Simulation summary

| crystal | space group | case | method | remark | result | lab value |
|---|---|---|---|---|---|---|
| orthorhombic BeSeTeZn | No. 25 | -1% biaxial strain in the (010) plane | r2SCAN | - | lowest ω_opt(Γ) (< 0 if imaginary) 85.28 cm-1; mean electronic dielectric constant ε∞ 6.744; static refractive index n(0) averaged over directions 2.597 | - |
| titanium chloride TiCl3 | - | 2D sheet, +1% uniaxial strain along a shortest lattice vector | WC | - | DOS near EF (about ±0.2 eV) 0.834 states/eV per atom; spin polarisation of the electronic states near the Fermi level 99.72 %; maximum atom-resolved spin moment 0.761 Bohr magnetons | - |
| monoclinic Cl2HgO2Pb2 | No. 12 | - | PBEsol | - | atomic volume 21.6 Å³ per atom | - |
| triclinic intermetallic MnPd4Au | No. 2 | - | PBEsol | - | net magnetization 0.00 μB/atom | - |
| LuFe2CoC | P4/mmm | on the lattice of ScFe2CoC | HSE06 | doubtful: a control may not isolate what it is meant to, or may not be quite as described | elastic stiffness constant C44 -200.0 GPa; maximum atom-resolved spin moment 2.683 Bohr magnetons | - |
| B-O5Ta2 | - | - | LDA | doubtful: it includes the strain energy of another functional's geometry | formation energy per atom -3.36 eV per atom | O5Ta2 (phase not stated): formation enthalpy -2090 kJ/mol (298 K) |
| monoclinic C6F4I2 | No. 14 | at 2 GPa | HSE06+BSE | - | EB of the lowest-lying direct exciton 1.046 eV; n at 589 nm including e–h interaction 2.104 | - |
| orthorhombic Ag3PSe4 | No. 31 | - | r2SCAN | - | directional harmonic mean hole mass ⟨1/mh*⟩⁻¹ 0.961 m_e | - |
| orthorhombic cadmium tin zinc oxide CdSn2ZnO4 | No. 44 | on the lattice of MgSn2ZnO4 | HSE06+D3 | - | theoretical Eg 1.37 eV | - |
| orthorhombic rubidium sodium arsenide RbNa5As2 | No. 71 | - | HSE06 | - | formation energy per atom -0.43 eV per atom | - |
| BeHg3S4 | P-43m | - | TPSS | - | conduction-band effective mass 0.09 m_e | - |
| tetragonal intermetallic NiIn4Ag | No. 123 | +0.5% biaxial strain in the (001) plane | r2SCAN | - | atomic volume 20.7 Å³ per atom | - |